First-principles data

We ran DD-RSH-CAM on the point defect Na_i in ordered Mg0.75Cd0.25Te (P-43m) (alloy with ordered site occupancies) and found that its dNN(Na–Cd) at q = +1 is 3.00 angstrom.